Relaxed structures from a DFT study of Hf on Si's site next to Si on N's site in Si3N4 (P63/m)

They can include metastable forms and reference structures, such as a clean host or a free molecule. Learned potentials proposed many of the starting structures, and made any amorphous part.

A periodic cell (HfN95Si72, charge -2, net moment 1 μB), relaxed in DD-r2SCAN (24.8% exact exchange):
168
Lattice="0 -13.1054 0 11.3496 -6.5527 0 -3.7832 6.5527 11.5686" pbc="T T T"
N 1.432 -6.524 0.55
N 8.576 -15.261 0.725
Si 5.375 -14.622 0.716
Si 10.001 -14.27 0.72
N 5.234 -12.911 0.728
N 1.344 -11.212 0.708
N 8.912 -11.167 0.72
Si -0.225 -10.501 0.72
Si 7.356 -10.439 0.726
N -0.028 -8.807 0.694
N 4.798 -8.736 0.701
N 7.559 -8.731 0.725
Si 1.582 -8.193 0.65
Si 9.141 -8.053 0.721
Si 6.177 -7.699 0.728
N 8.922 -6.345 0.704
N 5.153 -4.577 0.719
Si 3.569 -3.865 0.742
N 3.795 -2.158 0.685
N 1.004 -2.15 0.728
Si 2.407 -1.151 0.724
N 2.362 -8.838 2.04
Si 3.996 -9.294 2.131
N 10.325 -17.558 2.16
Si 7.775 -15.761 2.173
N 6.202 -15.058 2.171
N 2.386 -13.313 2.164
N 10.024 -13.302 2.167
Si 5.196 -11.981 2.173
Si 2.205 -11.597 2.159
Si 9.749 -11.568 2.185
N 3.813 -10.995 2.163
N 6.562 -10.937 2.169
N 9.973 -8.434 2.164
N 6.144 -6.748 2.174
Si 8.905 -5.415 2.161
Si 5.953 -5.021 2.183
N 7.55 -4.361 2.165
N -0.109 -4.277 2.218
N 2.836 -4.234 2.197
Si 0.189 -2.637 2.186
Hf 1.393 -5.715 2.451
Si 1.505 -8.081 3.408
N 8.573 -15.253 3.614
Si 5.391 -14.591 3.627
Si 10.013 -14.268 3.621
N 5.24 -12.883 3.631
N 1.356 -11.198 3.613
N 8.895 -11.177 3.638
Si -0.229 -10.518 3.614
Si 7.347 -10.437 3.625
N -0.051 -8.84 3.615
N 4.841 -8.824 3.579
N 7.562 -8.735 3.608
Si 9.138 -8.044 3.61
Si 6.179 -7.704 3.614
N 8.926 -6.337 3.612
N 5.163 -4.52 3.64
Si 3.57 -3.791 3.643
N 0.993 -2.109 3.627
N 3.81 -2.097 3.642
Si 2.402 -1.125 3.623
Si 3.271 -6.625 4.255
Si 3.992 -9.219 5.035
N 2.398 -8.489 4.983
N -1.377 -1.932 5.048
Si 5.16 -11.938 5.066
Si 2.192 -11.597 5.061
N 3.77 -10.921 5.062
N 6.541 -10.917 5.075
N -1.416 -6.761 5.065
N 6.275 -6.755 5.061
Si 1.408 -5.394 5.068
Si 8.904 -5.409 5.063
Si -1.574 -5.033 5.075
Si 5.96 -5.045 5.073
N 7.551 -4.356 5.073
N 2.693 -4.108 5.114
Si 7.78 -2.653 5.064
Si 0.211 -2.643 5.076
N 6.214 -1.935 5.079
N 2.393 -0.193 5.079
N -1.023 2.118 5.072
N -0.031 -4.318 5.176
N 8.591 -15.279 6.515
N 5.197 -12.877 6.511
N 8.915 -11.164 6.521
N 1.367 -11.135 6.507
Si -0.216 -10.443 6.499
Si 7.355 -10.445 6.517
N 0.001 -8.739 6.488
N 4.8 -8.721 6.486
N 7.565 -8.742 6.515
Si 9.144 -8.061 6.491
Si 1.57 -8.024 6.473
Si -1.368 -7.697 6.505
Si 6.2 -7.699 6.496
N 8.951 -6.349 6.505
N 5.143 -4.569 6.522
Si 3.568 -3.831 6.532
N 1.003 -2.109 6.526
Si 5.386 -1.484 6.522
Si 2.415 -1.129 6.524
N 1.333 -6.33 6.577
N 3.81 -2.129 6.577
N 3.779 -10.909 7.95
Si 3.987 -9.2 7.933
N 2.412 -8.504 7.925
N 6.155 -6.757 7.948
Si 0.205 -2.649 7.948
N -1.377 -1.967 7.926
Si -2.407 1.149 7.941
N -1.015 2.171 7.948
Si 5.151 -11.945 7.956
N 6.544 -10.934 7.962
N -1.411 -6.762 7.959
Si 1.366 -5.387 7.981
Si -1.586 -5.043 7.958
Si 5.976 -5.038 7.956
N -0.009 -4.353 8.001
N 2.764 -4.363 7.975
N 7.564 -4.37 7.957
Si 7.785 -2.665 7.96
N 6.219 -1.942 7.964
N 2.385 -0.184 7.97
Si 2.196 1.527 7.956
Si 7.354 -10.449 9.403
N 0.004 -8.738 9.381
N 4.791 -8.715 9.387
N 7.559 -8.74 9.388
Si 1.587 -8.063 9.383
Si -1.373 -7.71 9.399
Si 6.19 -7.703 9.392
N 1.418 -6.348 9.418
N -2.429 -4.613 9.4
N 5.154 -4.592 9.41
Si 3.576 -3.886 9.412
N 1.021 -2.161 9.392
N 3.788 -2.178 9.42
Si -2.2 -1.523 9.37
Si 5.373 -1.512 9.405
Si 2.412 -1.142 9.406
N -2.364 0.196 9.359
N 5.169 0.203 9.392
N 1.365 1.969 9.4
Si -0.218 2.662 9.405
N -2.764 4.372 9.41
Si 5.136 -11.958 10.834
N 6.539 -10.965 10.834
N 3.776 -10.913 10.834
Si 3.995 -9.207 10.84
N 2.419 -8.517 10.832
N -1.394 -6.768 10.838
N 6.158 -6.77 10.841
Si -1.584 -5.057 10.84
Si 0.216 -2.694 10.821
N -1.377 -2.082 10.763
N 6.202 -1.965 10.85
Si -2.389 1.103 10.837
N -1.014 2.169 10.849
Si 1.389 -5.416 10.86
Si 5.99 -5.052 10.857
N 0.009 -4.399 10.859
N 2.765 -4.377 10.851
N 7.578 -4.395 10.854
Si 7.784 -2.683 10.863
N 2.372 -0.198 10.851
Si 2.191 1.52 10.85

A periodic cell (HfN95Si72, net moment 1 μB), relaxed in r2SCAN:
168
Lattice="0 -13.173 0 11.4081 -6.5865 0 -3.8027 6.5865 11.6245" pbc="T T T"
Si 1.598 -8.24 0.615
N 1.466 -6.541 0.565
N 8.623 -15.328 0.738
Si 5.395 -14.705 0.728
Si 10.056 -14.346 0.719
N 5.251 -12.984 0.743
N 1.358 -11.26 0.71
N 8.946 -11.234 0.725
Si -0.223 -10.557 0.717
Si 7.384 -10.488 0.734
N -0.017 -8.846 0.698
N 4.822 -8.775 0.699
N 7.597 -8.774 0.733
Si 9.187 -8.093 0.718
Si 6.213 -7.734 0.722
N 8.97 -6.378 0.706
N 5.174 -4.604 0.727
Si 3.583 -3.899 0.744
N 1.011 -2.171 0.729
N 3.804 -2.184 0.707
Si 2.417 -1.16 0.724
N 2.379 -8.863 2.031
Si 4.026 -9.341 2.128
N 10.378 -17.649 2.166
Si 7.806 -15.844 2.181
N 6.226 -15.145 2.188
N 2.392 -13.383 2.174
N 10.124 -13.367 2.189
Si 5.217 -12.047 2.19
Si 2.218 -11.662 2.164
Si 9.775 -11.63 2.187
N 3.832 -11.042 2.183
N 6.581 -10.981 2.187
N 10.021 -8.487 2.172
N 6.168 -6.78 2.18
Si 8.95 -5.446 2.167
Si 5.99 -5.047 2.189
N 7.591 -4.384 2.179
N -0.12 -4.307 2.222
N 2.836 -4.32 2.219
Si 0.184 -2.642 2.183
Hf 1.337 -5.728 2.41
Si 1.49 -8.234 3.399
N 8.601 -15.326 3.632
Si 5.414 -14.673 3.648
Si 10.029 -14.354 3.635
N 1.371 -11.229 3.627
Si -0.239 -10.592 3.627
Si 7.379 -10.491 3.644
N -0.071 -8.888 3.624
N 4.808 -8.779 3.602
N 7.593 -8.778 3.63
Si 9.182 -8.09 3.622
Si 6.219 -7.733 3.623
N 8.968 -6.374 3.631
N 1.007 -2.14 3.631
Si 2.416 -1.136 3.633
N 5.258 -12.956 3.653
N 8.935 -11.242 3.653
N 5.187 -4.563 3.659
Si 3.605 -3.825 3.662
N 3.821 -2.127 3.656
Si 3.053 -6.703 4.201
N 2.435 -8.472 5.007
Si 5.187 -12.007 5.092
Si 2.199 -11.665 5.084
N 3.786 -10.98 5.08
N 6.564 -10.963 5.097
Si 4.032 -9.29 5.071
N -1.374 -6.799 5.076
N 6.208 -6.782 5.08
Si 8.959 -5.437 5.084
Si -1.592 -5.073 5.089
Si 6.006 -5.05 5.102
N -0.002 -4.379 5.111
N 7.6 -4.377 5.096
Si 0.212 -2.65 5.079
Si 7.813 -2.665 5.093
N -1.385 -1.966 5.066
N 6.238 -1.954 5.105
N 2.393 -0.199 5.094
N -1.023 2.129 5.094
Si 1.447 -5.344 5.217
N 2.759 -4.173 5.166
N 8.636 -15.348 6.54
N 5.227 -12.94 6.542
N 1.383 -11.18 6.533
N 8.974 -11.217 6.538
Si -0.212 -10.502 6.532
Si 7.394 -10.494 6.544
N 0.007 -8.783 6.511
N 7.6 -8.78 6.533
N 4.808 -8.749 6.52
Si 1.573 -8.074 6.54
Si 9.19 -8.104 6.516
Si -1.374 -7.741 6.537
Si 6.224 -7.733 6.532
N 8.993 -6.385 6.527
N 1.015 -2.148 6.536
N 1.403 -6.356 6.638
N 5.174 -4.599 6.559
Si 3.616 -3.833 6.6
N 3.83 -2.131 6.607
Si 5.418 -1.484 6.558
Si 2.423 -1.135 6.55
Si 5.184 -12.004 7.995
N 3.803 -10.965 7.987
N 6.584 -10.987 7.993
Si 4.01 -9.251 7.986
N 2.424 -8.554 7.978
N -1.402 -6.797 7.99
N 6.189 -6.79 7.988
Si -1.589 -5.071 7.993
Si 6.014 -5.064 8.004
N 0 -4.381 8.012
N 2.788 -4.377 8.029
N 7.607 -4.39 7.993
Si 0.211 -2.664 7.98
Si 7.826 -2.675 7.998
N -1.378 -1.979 7.951
N 6.252 -1.952 8.002
N 2.386 -0.185 7.999
Si -2.419 1.155 7.972
Si 2.211 1.536 7.995
N -1.017 2.179 7.983
Si 1.391 -5.406 8.065
Si 7.397 -10.504 9.444
N 0.004 -8.784 9.429
N 4.818 -8.754 9.44
N 7.604 -8.786 9.43
Si 1.594 -8.111 9.447
Si -1.379 -7.75 9.444
Si 6.227 -7.744 9.439
N -2.434 -4.637 9.439
N 1.033 -2.176 9.426
Si -2.208 -1.531 9.397
Si 2.426 -1.144 9.446
N -2.377 0.195 9.399
N 5.2 0.208 9.437
N 1.375 1.983 9.444
Si -0.215 2.673 9.448
N 1.43 -6.386 9.483
N 5.183 -4.616 9.461
Si 3.601 -3.898 9.476
N 3.812 -2.183 9.468
Si 5.404 -1.514 9.451
N -2.776 4.397 9.452
N -1.373 -2.083 10.798
Si 5.164 -12.017 10.885
N 3.798 -10.965 10.894
N 6.577 -11.018 10.883
Si 4.016 -9.252 10.899
N 2.429 -8.565 10.898
N -1.401 -6.805 10.89
N 6.205 -6.804 10.898
Si 1.396 -5.446 10.929
Si -1.59 -5.086 10.889
Si 6.02 -5.08 10.91
N 0.01 -4.421 10.908
N 2.775 -4.397 10.913
N 7.617 -4.418 10.913
Si 0.228 -2.71 10.862
Si 7.822 -2.694 10.907
N 6.235 -1.976 10.902
N 2.383 -0.195 10.898
Si -2.402 1.117 10.87
Si 2.204 1.531 10.902
N -1.019 2.174 10.9

A periodic cell (HfN95Si72, charge -1), relaxed in r2SCAN:
168
Lattice="0 -13.173 0 11.4081 -6.5865 0 -3.8027 6.5865 11.6245" pbc="T T T"
Si 1.592 -8.236 0.636
N 1.473 -6.545 0.553
N 8.62 -15.335 0.734
Si 5.397 -14.701 0.726
Si 10.052 -14.347 0.719
N 5.255 -12.979 0.743
N 1.354 -11.264 0.709
N 8.951 -11.229 0.724
Si -0.225 -10.556 0.719
Si 7.388 -10.489 0.735
N -0.025 -8.848 0.692
N 4.82 -8.775 0.704
N 7.597 -8.774 0.733
Si 9.188 -8.095 0.72
Si 6.21 -7.736 0.727
N 8.968 -6.38 0.705
N 5.173 -4.603 0.724
Si 3.58 -3.891 0.746
N 1.009 -2.166 0.728
N 3.808 -2.175 0.696
Si 2.418 -1.158 0.724
N 2.37 -8.865 2.042
Si 4.012 -9.33 2.137
N 10.377 -17.654 2.165
Si 7.808 -15.846 2.181
N 6.229 -15.141 2.185
N 2.397 -13.381 2.171
N 10.099 -13.37 2.182
Si 5.216 -12.041 2.191
Si 2.217 -11.658 2.166
Si 9.786 -11.63 2.188
N 3.831 -11.038 2.181
N 6.587 -10.985 2.187
N 10.024 -8.487 2.171
N 6.17 -6.782 2.183
Si 8.95 -5.449 2.168
Si 5.985 -5.047 2.19
N 7.588 -4.387 2.178
N -0.114 -4.308 2.232
N 2.829 -4.283 2.207
Si 0.19 -2.651 2.187
Hf 1.351 -5.758 2.421
Si 1.483 -8.16 3.408
N 8.603 -15.33 3.63
Si 5.415 -14.669 3.646
Si 10.044 -14.361 3.631
N 1.364 -11.252 3.627
Si -0.236 -10.591 3.629
Si 7.386 -10.495 3.645
N -0.069 -8.9 3.627
N 4.811 -8.786 3.604
N 7.598 -8.783 3.628
Si 9.187 -8.095 3.624
Si 6.22 -7.739 3.629
N 8.972 -6.379 3.63
N 1.005 -2.129 3.633
Si 2.418 -1.132 3.634
N 5.26 -12.951 3.652
N 8.942 -11.242 3.654
N 5.182 -4.558 3.656
Si 3.591 -3.819 3.651
N 3.825 -2.117 3.654
Si 3.148 -6.649 4.245
N 2.391 -8.53 5.01
Si 5.185 -11.999 5.092
Si 2.202 -11.659 5.083
N 3.788 -10.974 5.081
N 6.572 -10.97 5.097
Si 4.001 -9.267 5.069
N -1.385 -6.805 5.075
N 6.259 -6.787 5.082
Si 8.952 -5.441 5.084
Si -1.576 -5.077 5.087
Si 5.993 -5.064 5.099
N 0.014 -4.392 5.117
N 7.591 -4.381 5.095
Si 0.223 -2.667 5.081
Si 7.813 -2.669 5.09
N -1.379 -1.975 5.069
N 6.241 -1.949 5.104
N 2.401 -0.197 5.098
N -1.028 2.121 5.096
Si 1.489 -5.371 5.204
N 2.74 -4.119 5.161
N 8.633 -15.352 6.54
N 5.228 -12.938 6.541
N 1.378 -11.19 6.535
N 8.98 -11.218 6.537
Si -0.215 -10.503 6.529
Si 7.399 -10.499 6.543
N 0 -8.787 6.521
N 4.811 -8.756 6.519
N 7.602 -8.786 6.537
Si 1.573 -8.076 6.524
Si 9.193 -8.109 6.517
Si -1.373 -7.743 6.535
Si 6.225 -7.739 6.528
N 8.996 -6.389 6.529
N 1.011 -2.142 6.543
N 1.363 -6.363 6.649
N 5.174 -4.594 6.559
Si 3.612 -3.832 6.592
N 3.834 -2.128 6.616
Si 5.419 -1.483 6.556
Si 2.424 -1.135 6.551
Si 5.182 -12.004 7.994
N 3.802 -10.966 7.988
N 6.587 -10.992 7.993
Si 4.007 -9.25 7.98
N 2.422 -8.554 7.976
N -1.413 -6.797 7.991
N 6.188 -6.792 7.986
Si -1.59 -5.071 7.992
Si 6.012 -5.066 8
N -0.004 -4.377 8.022
N 2.785 -4.38 8.025
N 7.607 -4.393 7.993
Si 0.209 -2.662 7.984
Si 7.826 -2.678 7.997
N -1.38 -1.979 7.957
N 6.254 -1.951 8.002
N 2.387 -0.187 8.004
Si -2.418 1.151 7.973
Si 2.208 1.534 7.994
N -1.018 2.177 7.983
Si 1.383 -5.41 8.058
Si 7.396 -10.505 9.445
N 0.003 -8.782 9.427
N 4.817 -8.758 9.437
N 7.601 -8.787 9.43
Si 1.594 -8.108 9.441
Si -1.38 -7.75 9.443
Si 6.224 -7.745 9.438
N -2.436 -4.637 9.44
N 1.029 -2.173 9.433
Si -2.21 -1.532 9.406
Si 5.403 -1.516 9.45
Si 2.425 -1.146 9.449
N -2.378 0.194 9.4
N 5.198 0.206 9.436
N 1.374 1.981 9.444
Si -0.216 2.675 9.446
N 1.428 -6.384 9.485
N 5.182 -4.616 9.459
Si 3.599 -3.901 9.471
N 3.81 -2.186 9.47
N -2.777 4.395 9.452
N -1.381 -2.089 10.806
Si 5.163 -12.019 10.885
N 3.796 -10.968 10.891
N 6.575 -11.022 10.883
Si 4.015 -9.254 10.896
N 2.43 -8.563 10.894
N -1.403 -6.803 10.888
N 6.198 -6.805 10.896
Si 1.396 -5.444 10.928
Si -1.591 -5.084 10.89
Si 6.021 -5.079 10.909
N 0.01 -4.421 10.911
N 2.777 -4.397 10.912
N 7.617 -4.418 10.91
Si 0.22 -2.707 10.869
Si 7.823 -2.695 10.909
N 6.234 -1.976 10.901
N 2.383 -0.197 10.901
Si -2.398 1.117 10.874
Si 2.201 1.53 10.902
N -1.02 2.18 10.896

A periodic cell (HfN95Si72, charge -2, net moment 1 μB), relaxed in r2SCAN:
168
Lattice="0 -13.173 0 11.4081 -6.5865 0 -3.8027 6.5865 11.6245" pbc="T T T"
N 1.441 -6.554 0.554
N 8.62 -15.338 0.729
Si 5.402 -14.698 0.721
Si 10.052 -14.344 0.723
N 5.261 -12.979 0.732
N 1.35 -11.27 0.711
N 8.958 -11.224 0.724
Si -0.225 -10.554 0.723
Si 7.394 -10.493 0.73
N -0.028 -8.851 0.696
N 4.824 -8.781 0.704
N 7.598 -8.776 0.729
Si 1.589 -8.231 0.656
Si 9.188 -8.094 0.724
Si 6.21 -7.739 0.731
N 8.969 -6.377 0.707
N 5.177 -4.602 0.724
Si 3.585 -3.886 0.748
N 1.009 -2.159 0.731
N 3.814 -2.17 0.69
Si 2.419 -1.157 0.727
N 2.375 -8.885 2.048
Si 4.017 -9.342 2.14
N 10.378 -17.648 2.17
Si 7.816 -15.842 2.184
N 6.234 -15.136 2.183
N 2.398 -13.381 2.175
N 10.077 -13.37 2.177
Si 5.223 -12.044 2.185
Si 2.217 -11.657 2.169
Si 9.8 -11.627 2.195
N 3.834 -11.052 2.174
N 6.596 -10.995 2.18
N 10.025 -8.477 2.174
N 6.175 -6.782 2.184
Si 8.952 -5.443 2.171
Si 5.985 -5.047 2.193
N 7.589 -4.384 2.177
N -0.108 -4.299 2.226
N 2.843 -4.257 2.207
Si 0.19 -2.65 2.196
Hf 1.39 -5.744 2.459
Si 1.514 -8.115 3.421
N 8.618 -15.33 3.632
Si 5.418 -14.667 3.645
Si 10.067 -14.34 3.638
N 5.267 -12.95 3.65
N 1.362 -11.256 3.63
Si -0.23 -10.57 3.632
Si 7.387 -10.492 3.643
N -0.049 -8.883 3.631
N 4.865 -8.867 3.596
N 7.601 -8.78 3.626
Si 9.185 -8.087 3.628
Si 6.211 -7.744 3.632
N 8.973 -6.37 3.63
N 0.998 -2.119 3.643
Si 2.415 -1.131 3.64
N 8.943 -11.235 3.655
N 5.187 -4.546 3.657
Si 3.585 -3.813 3.66
N 3.829 -2.109 3.659
Si 3.281 -6.652 4.258
N 2.403 -8.542 5.011
Si 5.187 -11.999 5.091
Si 2.204 -11.655 5.085
N 3.791 -10.976 5.087
N 6.576 -10.975 5.1
Si 4.009 -9.263 5.061
N -1.426 -6.796 5.091
N 6.303 -6.789 5.086
Si 1.426 -5.429 5.092
Si 8.951 -5.437 5.087
Si -1.579 -5.061 5.098
Si 5.99 -5.07 5.098
N 7.589 -4.379 5.097
N 2.706 -4.124 5.141
Si 0.214 -2.66 5.099
Si 7.82 -2.667 5.089
N -1.382 -1.945 5.073
N 6.246 -1.946 5.103
N 2.405 -0.193 5.103
N -1.028 2.129 5.096
N -0.023 -4.346 5.192
N 8.634 -15.358 6.546
N 5.226 -12.943 6.542
N 1.373 -11.192 6.538
Si -0.217 -10.497 6.531
Si 7.394 -10.5 6.548
N -0.001 -8.784 6.522
N 4.823 -8.764 6.518
N 7.604 -8.787 6.546
Si 1.577 -8.069 6.506
Si 9.192 -8.103 6.522
Si -1.377 -7.737 6.538
Si 6.231 -7.739 6.528
N 8.998 -6.382 6.536
N 8.964 -11.22 6.551
N 1.345 -6.365 6.611
N 5.168 -4.594 6.554
Si 3.587 -3.848 6.565
N 1.009 -2.12 6.556
N 3.83 -2.139 6.61
Si 5.414 -1.49 6.554
Si 2.428 -1.134 6.555
Si 5.178 -12.006 7.994
N 3.799 -10.965 7.989
N 6.579 -10.991 8
Si 4.007 -9.248 7.973
N 2.424 -8.55 7.967
N -1.419 -6.796 7.998
N 6.186 -6.791 7.986
Si 1.375 -5.416 8.021
Si -1.593 -5.068 7.996
Si 6.006 -5.064 7.995
N -0.008 -4.376 8.037
N 2.779 -4.385 8.014
N 7.602 -4.393 7.995
Si 0.206 -2.663 7.986
Si 7.825 -2.68 7.999
N -1.383 -1.977 7.964
N 6.252 -1.952 8.003
N 2.397 -0.184 8.009
Si -2.42 1.154 7.979
Si 2.207 1.535 7.995
N -1.02 2.181 7.987
Si 7.393 -10.503 9.448
N 0.004 -8.783 9.428
N 4.816 -8.759 9.434
N 7.599 -8.785 9.434
Si 1.595 -8.105 9.43
Si -1.38 -7.749 9.445
Si 6.222 -7.743 9.438
N -2.441 -4.637 9.446
N 1.026 -2.171 9.437
Si -2.211 -1.53 9.416
N -2.376 0.197 9.404
N 5.196 0.204 9.438
N 1.371 1.979 9.446
N 1.427 -6.382 9.465
N 5.18 -4.616 9.456
Si 3.594 -3.906 9.458
N 3.808 -2.189 9.466
Si 5.4 -1.519 9.451
Si 2.423 -1.148 9.451
Si -0.219 2.675 9.45
N -2.778 4.395 9.456
N -1.384 -2.09 10.816
Si 5.163 -12.019 10.887
N 3.795 -10.969 10.888
N 6.573 -11.022 10.886
Si 4.015 -9.254 10.894
N 2.431 -8.561 10.886
N -1.401 -6.802 10.89
N 6.19 -6.804 10.894
Si 1.396 -5.444 10.913
Si -1.592 -5.083 10.892
Si 6.021 -5.078 10.909
N 0.009 -4.421 10.912
N 2.779 -4.401 10.905
N 7.617 -4.417 10.906
Si 0.217 -2.707 10.873
Si 7.823 -2.696 10.915
N 6.234 -1.974 10.902
N 2.384 -0.199 10.903
Si -2.401 1.11 10.889
Si 2.202 1.528 10.903
N -1.02 2.18 10.901
